Simulation summary

According to BEEF-vdW, tetragonal GeLaPRh2 in I4mm has a cell volume per atom of 18.0 Å³ per atom. At the GGA-PBEsol level, tetragonal Cu2HgO2Se2Sr2 in I4/mmm shows a cell volume per atom of 18.2 Å³ per atom.